Within optB86b-vdW, ordered Ta0.5Nb0.5As0.5P0.5 [Imm2] (-2.4% (010) biaxial strain) is found to have a mean atomic volume of 16.3 Å³ per atom.
Ti2ZnSn [Pmmm] (under 4.5 GPa) was studied in DFT (PBEsol), where its mean atomic volume equals 16.1 Å³ per atom.
ordered Cd0.375Zn0.625 [Pmm2] (under 9 GPa) was studied in DFT (PBEsol), where its mean atomic volume equals 15.2 Å³ per atom.
Within DFT (PBEsol), AgSbSe2 [R-3m] is found to have a ρ_calc of 7.073 g cm⁻³, a mean nearest-neighbour (NN) spacing of 2.813 Å, a lattice parameter along the a axis of 4.068 Å, a c lattice constant of 19.04 Å and a mean bond length between the Sb site and its 6 nearest neighbours of 2.879 Å. In the lab, it shows a density of 6.6 g/cm³ (rhombohedral).